| compound | symmetry | method | bulk modulus [GPa] |
|---|---|---|---|
| NbO6Pb2Zr | Fm-3m, #225 | MACE-MPA-0 (machine-learned potential) | 158 |